First-principles data

Mg2AsBiO6 (space group R3) was studied in r²SCAN, where its Debye characteristic temperature from elastic data equals 494.7 K.
Within r²SCAN, SrHOBr (space group C2/m) is found to have a Debye characteristic temperature from elastic data of 207.1 K.
Pb2BO3Br (space group P321) was studied in AM05, where its Debye characteristic temperature from elastic data equals 172.5 K.
ordered In0.25Ga0.75As0.25Sb0.75 (space group Amm2) was studied in PET-OMat-S (machine-learned potential), where its Debye characteristic temperature from elastic data equals 237.3 K.
Within r²SCAN, double perovskite Ba2MgWO6 is found to have a Debye characteristic temperature from elastic data of 472.2 K.
Within r²SCAN, LiLaTe2 (space group R-3m) is found to have a Debye characteristic temperature from elastic data of 183.3 K.
Cs2UO2Br4 (space group C2/m) was studied in r²SCAN, where its Debye characteristic temperature from elastic data equals 106.0 K.
Within r²SCAN, Pd8AgAu (space group P2/m) (using the Cu8AgAu cell parameters) is found to have a Debye characteristic temperature from elastic data of 350.6 K.